Simulation summary

## Tl$_{4}$Nb$_{2}$O$_{7}$ (space group P-3m1, no. 164)
G₀W₀@r2SCAN (with r2SCAN's spin-orbit coupling added) results
computed lowest direct energy gap at the G0W0 level including spin–orbit interaction: 4.29 eV
computed G₀W₀+SOC gap difference E$_{g}$(direct) − E$_{g}$(fundamental): 0.42 eV

## BaTeO3 (space group R3m)
G₀W₀@r2SCAN (with r2SCAN's spin-orbit coupling added) results
computed lowest direct energy gap at the G0W0 level including spin–orbit interaction: 2.72 eV
computed G₀W₀+SOC gap difference E$_{g}$(direct) − E$_{g}$(fundamental): 0.00 eV

## Cs$_{2}$SnBi$_{2}$ (space group Ibam, no. 72)
G₀W₀@r2SCAN (with r2SCAN's spin-orbit coupling added) results
computed lowest direct energy gap at the G0W0 level including spin–orbit interaction: 0.83 eV
computed G₀W₀+SOC gap difference E$_{g}$(direct) − E$_{g}$(fundamental): 0.00 eV

## AuAlS2 (space group R-3m)
G₀W₀@r2SCAN (with r2SCAN's spin-orbit coupling added) results
computed lowest direct energy gap at the G0W0 level including spin–orbit interaction: 3.14 eV
computed G₀W₀+SOC gap difference E$_{g}$(direct) − E$_{g}$(fundamental): 0.40 eV